DFT results

r²SCAN+U+rVV10 predicts that In6MnCl8 [R-3, no. 148] has an effective mass of conduction electrons within the a–b plane of 1.9 m0 and an effective electron mass in the c direction of 1.2 m0.